Calculated properties

Na3NbO4 [I-43m] by r2SCAN → formation energy -2.43 eV per atom
MgNb2N4 [P4_122, No. 91] by r2SCAN → formation energy -1.07 eV per atom